Calculated properties

Within PBEsol ΔSCF on r²SCAN+rVV10 geometries, a C atom (bonded to 3 H and Al; C-Al 1.98 Å) of intact adsorbed AlMe2(OiPr) on hydroxylated monoclinic ZrO2(-111) surface (4.5 bridging OH/nm²) (adsorbate coverage of 0.75 per nm²) (remark: not checked against measurements; a bond of the surface opens) is found to have a core-level C 1s binding-energy shift (relative to C bonded to 3 H and Al in gaseous AlMe2(OiPr), 1.95 Å from its heavy neighbour) of -1.70 eV. Within PBEsol ΔSCF on r²SCAN+rVV10 geometries, a C atom (bonded to H and 2 C, and to Ni of the surface) of intact adsorbed Ru(EtCp)2 on clean NiSi(010) (Pnma setting, b the shortest axis) (adsorbate coverage of 0.44 per nm²) (remark: not checked against measurements; the thin slab distorts; the surface is metastable, as it has a lower form; partly dissociated, with a bond stretched by over 18%) is found to have an E_B(C 1s) + Φ(adsorbate-free surface) − E_B(C 1s of C bonded to H, 2 C and Ru in gaseous Ru(EtCp)2, heavy neighbors at 1.43, 1.43 and 2.18 Å) of -1.03 eV. A C atom (in C8H24N4Ta; bonded to 3 H and N; one of 8 alike) of reacted Ta(NMe2)5 (split into C8H24N4Ta (on Mo) and C2H6N (on Mo)) on bare Mo(110) (coverage 0.89 per nm²) was studied in PBEsol ΔSCF on r²SCAN+rVV10 geometries (remark: not checked against measurements; other products may be lower; the hole is probably overscreened in this small cell; a charge-transfer final state, so the main line may lie higher), where its C 1s binding energy plus the adsorbate-free surface's work function, minus the 1s binding energy of C bonded to 3 H and N in gas-phase Ta(NMe2)5 equals 0.13 eV. A C atom (bonded to O and Ru) of intact adsorbed tricarbonyl(1,3-cyclohexadiene)ruthenium on bare Cu(111) (coverage 1.14 per nm²) was studied in PBEsol ΔSCF on r²SCAN+rVV10 geometries (remark: not checked against measurements; partly dissociated, with a bond stretched by over 18%; at best metastable, as a reacted form is lower), where its core-level C 1s binding-energy shift (relative to C bonded to O and Ru in gaseous Ru(chd)(CO)3, after adding the adsorbate-free surface's work function) equals -1.70 eV. A C atom (bonded to H and 2 O) of intact adsorbed HCOOH on OH-covered β-Ga2O3(010) (terminal hydroxyl density 5.8 nm⁻², bridging hydroxyl density 5.8 nm⁻²) (adsorbate coverage of 0.73 per nm²) was studied in HSE06 ΔSCF on r²SCAN+rVV10 geometries (remark: not checked against measurements; partly dissociated, with a bond stretched by over 18%; at best metastable, as a reacted form is lower; less sure, as electrons probably drifted into a level that the hole pulls down), where its C 1s BE relative to that of C coordinated to H and 2 O in HCOOH vapor equals -1.23 eV. Within HSE06 ΔSCF on r²SCAN+rVV10 geometries, a C atom (bonded to 3 H and N; one of 4 alike) of intact adsorbed Hf(NEtMe)4 on bare monoclinic-phase HfO2 (-111) substrate (adsorbate coverage of 0.76 per nm²) (remark: not checked against measurements) is found to have a carbon 1s core-electron binding-energy shift relative to C bonded to 3 H and N in gaseous Hf(NEtMe)4, averaged over 4 such atoms of -0.70 eV. Within PBEsol ΔSCF on r²SCAN+rVV10 geometries, a C atom (in a molecule with no bond to the surface; bonded to 3 H and C) of intact adsorbed SiMe3(OEt) on hydroxylated α-Al2O3(0001) termination with 15.3 μ-OH/nm² (adsorbate coverage of 0.73 per nm²) (remark: not checked against measurements) is found to have a core-level C 1s binding-energy shift (relative to C bonded to 3 H and C in gaseous SiMe3(OEt)) of -0.87 eV. Within r²SCAN ΔSCF on r²SCAN+rVV10 geometries, a C atom (in a molecule with no bond to the surface; bonded to 3 H and O; one of 3 alike) of intact adsorbed SiPh(OMe)3 on (101) surface of α-cristobalite SiO2 bearing 2.4 trimethylsiloxy and 2.4 OH groups per square nanometer (adsorbate coverage of 0.61 per nm²) (remark: not checked against measurements; one of several forms of this termination) is found to have a C 1s BE shift, ref. C bonded to 3 H and O in gaseous SiPh(OMe)3 of -0.75 eV, an initial-state part of the C 1s shift (relative to C bonded to 3 H and O in gaseous SiPh(OMe)3) of 0.23 eV and a final-state (screening) part of the C 1s shift (relative to C bonded to 3 H and O in gaseous SiPh(OMe)3) of -0.98 eV. A C atom (bonded to 3 H and C; one of 2 alike) of intact adsorbed SiH3(NEt2) on H-covered Ru(0001) (θ = 1 ML, fcc sites) (adsorbate coverage of 0.99 per nm²) was studied in RPBE ΔSCF on r²SCAN+rVV10 geometries (remark: not checked against measurements; the hole is probably overscreened in this small cell), where its core-level C 1s binding-energy shift (relative to C bonded to 3 H and C in gaseous SiH3(NEt2), after adding the adsorbate-free surface's work function) equals -0.74 eV. A C atom (in C6H6N; bonded to H and 2 C, and to 2 Co of the surface) of the adsorbed product of the step aniline → NHPh* + H* (aniline dissociates at a bond to H) on bare Co(0001) (coverage 1.19 per nm²) was studied in PBEsol ΔSCF on r²SCAN+rVV10 geometries (remark: not checked against measurements; the product may have lower forms), where its core-level C 1s binding-energy shift (relative to C bonded to H and 2 C in gaseous aniline, C-C 1.39 to 1.40 Å, after adding the adsorbate-free surface's work function) equals -0.13 eV. A C atom (bonded to 2 H at 1.08 to 1.10 Å and 2 Si at 1.95 to 1.98 Å; bonded to the added H; 0.7 Å into the amorphous SiO2 from the interface at the Si face (0001) of 4H-SiC) at interstitial H (charge +1; 1.1 Å into the amorphous SiO2 from the interface at the Si face (0001) of 4H-SiC) in a stack of SiO2 on the polar faces of 4H-SiC was studied in r²SCAN ΔSCF on HSE06 geometries (remark: atoms' shifts narrowly missed their lab check; one small model of the interface; includes this model's interface dipole), where its C 1s core-level shift relative to the mean binding energy inside defect-free 4H-SiC equals 0.97 eV. Within HSE06 ΔSCF on r²SCAN+rVV10 geometries, a C atom (bonded to 3 H and Al; one of 2 alike) of intact adsorbed AlMe2(OiPr) on β-Si3N4(0001) with 6.0 F and 6.0 NH per nm² (coverage 0.67 per nm²) (remark: not checked against measurements; at best metastable, as a reacted form is lower) is found to have a chemical shift of the carbon 1s binding energy relative to carbon bound to 3 H and Al in dimethylaluminium isopropoxide vapour of -1.20 eV. A C atom (bonded to 3 H and C) of intact adsorbed acetic acid on clean Pt(111) (adsorbate coverage of 0.94 per nm²) was studied in RPBE ΔSCF on r²SCAN+rVV10 geometries (remark: not checked against measurements; the hole is probably overscreened in this small cell; a charge-transfer final state, so the main line may lie higher), where its vacuum-referenced C 1s binding-energy shift (work function of the adsorbate-free surface added) vs. gas-phase AcOH (C bonded to 3 H and C) equals -0.36 eV. A C atom (bonded to 2 H and 2 C) of intact adsorbed Si(nPr)(OMe)3 on hydroxyl-covered anatase TiO2(001) with a terminal OH density of 4.7 × 10¹⁴ cm⁻² (adsorbate coverage of 0.78 per nm²) was studied in PBEsol ΔSCF on r²SCAN+rVV10 geometries (remark: not checked against measurements; the real surface's full reconstruction is left out), where its core-level C 1s binding-energy shift (relative to C bonded to 2 H and 2 C in gaseous Si(nPr)(OMe)3) equals -0.63 eV. Within CCSD(T) with a fixed core hole on r²SCAN+rVV10 geometries, a C atom (bonded to 2 O and C) of gaseous propionic acid (EtCOOH) (isolated molecule) is found to have a ΔE_B(C 1s) relative to C bound to 4 H in CH4(g) of 4.33 eV. The Ir_i defect in 4H-silicon carbide (4H polytype, charge +1, atom: C with 2 Si at 1.77 to 1.85 Å and 1 Ir at 1.83 Å, 1.8 Å from the defect) was studied in PBEsol ΔSCF on r²SCAN geometries (remark: such values missed their lab check), where its ΔE_B(C 1s) relative to the same site in the perfect lattice equals 0.61 eV and its C 1s XPS chemical shift vs. the mean of all carbon sites in the defect-free crystal equals 0.58 eV. Within PBEsol ΔSCF on r²SCAN+rVV10 geometries, a C atom (in C6H14N; bonded to H, N and 2 C; C-N 1.50 Å, C-C 1.53 to 1.54 Å) of the adsorbed product of the step SiH3(NiPr2) → SiH3* + NiPr2* on W(110) surface with a 1/2 ML (2×1) oxygen overlayer in threefold sites (adsorbate coverage of 0.88 per nm²) (remark: not checked against measurements; the product may have lower forms) is found to have a core-level C 1s binding-energy shift (relative to C bonded to H, N and 2 C in gaseous SiH3(NiPr2), after adding the adsorbate-free surface's work function) of -1.07 eV. Within RPBE ΔSCF on r²SCAN+rVV10 geometries, a C atom (bonded to 3 H and N; one of 6 alike) of intact adsorbed HfCp(NMe2)3 on clean Al(111) (adsorbate coverage of 0.91 per nm²) (remark: not checked against measurements; the hole is probably overscreened in this small cell; a charge-transfer final state, so the main line may lie higher) is found to have an E_B(C 1s) + Φ(adsorbate-free surface) − E_B(C 1s, C bonded to 3 H and N in gas-phase HfCp(NMe2)3) of 0.27 eV. A C atom (in C9H21O3Ti; bonded to 3 H and C; one of 6 alike) of the adsorbed product of the step O-H* + Ti(OiPr)4 → O-Ti(OiPr)3* + iPrOH on hydroxylated ZnO(10-10) surface of wurtzite with 3.0 terminal OH, 3.0 bridging OH and 3.0 H2O molecules per nm² (adsorbate coverage of 0.75 per nm²) was studied in r²SCAN ΔSCF on r²SCAN+rVV10 geometries (remark: not checked against measurements; the product may have lower forms), where its core-level C 1s binding-energy shift (relative to C bonded to 3 H and C in gaseous Ti(OiPr)4) equals -0.55 eV, its initial-state part of the C 1s shift (relative to C bonded to 3 H and C in gaseous Ti(OiPr)4) equals 0.09 eV and its final-state (screening) part of the C 1s shift (relative to C bonded to 3 H and C in gaseous Ti(OiPr)4) equals -0.64 eV. A C atom (bonded to H and 2 C) of intact adsorbed acetylacetone (enol) on Si0.5Ge0.5(100)-p(2×2) (clean, asymmetric-dimer model) (adsorbate coverage of 0.82 per nm²) was studied in PBEsol ΔSCF on r²SCAN+rVV10 geometries (remark: not checked against measurements; one random arrangement of the alloy), where its C 1s binding energy shift relative to C bonded to H and 2 C in gas-phase acetylacetone equals -1.24 eV. Within RPBE ΔSCF on r²SCAN+rVV10 geometries, a C atom (in CF2; bonded to 2 F, and to 2 Ta of the surface) of reacted CF3 (split into CF2 (on Ta) and F (on Ta)) on clean (100) facet of the cubic polymorph of TaN (distorted structure) (adsorbate coverage of 0.65 per nm²) (remark: not checked against measurements; the thin slab distorts; the surface is metastable, as it has a lower form; the slab is probably too thin, so it may be 0.4 eV off; other products may be lower) is found to have a C 1s BE shift from C with 4 bonded H neighbors in CH4 vapor (WF of the adsorbate-free surface added) of -1.76 eV. A C atom (in C6H19AlN3; bonded to 3 H and N; C-N 1.48 Å; one of 2 alike) of reacted Al(NMe2)3 (turned into C6H19AlN3 (with H from the slab, on O)) on Si(100)-(2×1), with one OH and one H on each dimer, and every OH on the same side of the row (coverage 0.85 per nm²) was studied in r²SCAN ΔSCF on r²SCAN+rVV10 geometries (remark: not checked against measurements; the surface is metastable, as it has a lower form; other products may be lower), where its C 1s XPS chemical shift from C bound to 3 H and one N in gas-phase Al[N(CH3)2]3 equals 0.12 eV, its initial-state part of the C 1s shift (relative to C bonded to 3 H and N in gaseous Al(NMe2)3) equals 1.25 eV and its final-state (screening) part of the C 1s shift (relative to C bonded to 3 H and N in gaseous Al(NMe2)3) equals -1.13 eV. A C atom (bonded to 3 H and N; one of 2 alike) of intact adsorbed SiH3(NMe2) on uncovered (111) face of CoSi2 with a terminal silicon–cobalt–silicon trilayer (adsorbate coverage of 0.91 per nm²) was studied in PBEsol ΔSCF on r²SCAN+rVV10 geometries (remark: not checked against measurements; at best metastable, as a reacted form is lower), where its core-level C 1s binding-energy shift (relative to C bonded to 3 H and N in gaseous SiH3(NMe2), after adding the adsorbate-free surface's work function) equals -0.59 eV. A C atom (in C11H10Co2O5; bonded to H, C and 2 Co) of the adsorbed product of the step CCTBA → CO* + C11H10Co2O5* (CCTBA dissociates at its Co-C bond) on clean Ir(111) (adsorbate coverage of 0.98 per nm²) was studied in PBEsol ΔSCF on r²SCAN+rVV10 geometries (remark: not checked against measurements; the product may have lower forms; a charge-transfer final state, so the main line may lie higher), where its core-level C 1s binding-energy shift (relative to C bonded to H, C and 2 Co in gaseous CCTBA, after adding the adsorbate-free surface's work function) equals -1.19 eV.